compound, space group, case, method, root-mean-square displacement of atoms from their ideal lattice positions [angstrom], "largest principal strain against the perfect crystal at equal volume (in any cell, uncertain by up to 2 points) [%]"
cubic TiN (titanium nitride), No. 225, "random distribution of titanium vacancies, 2.9 per 100 lattice sites, or 6% of the Ti sites", PBEsol, 0.06, 0.1